- bulk 2H-tungsten diselenide, diffusion of interstitial H, singly positive: CCSD(T) embedded in RPA+ (remark: The region's orbitals weren't clearly set apart from the rest in both structures, so the two regions may not be alike; The program warned of embedding_orbital_count_uncertain; this method missed its lab check) barrier height for (0 0 1) in-plane migration 1.03 eV
- CrPrTeO₆ (P-31c, #163), Pr vacancy (Va_Pr) diffusion, ion charge: 3, path: the easiest: r2SCAN+U on a learned potential's paths migration energy 3.76 eV
- diamond-cubic carbon, diffusion of interstitial He, net charge 0: HSE06 migration barrier in all three dimensions 2.29 eV
- RuInO₄ (P2₁/c, #14), O vacancy (Va_O) diffusion, ion charge: -2, path: the easiest: r2SCAN on a learned potential's paths migration energy 0.69 eV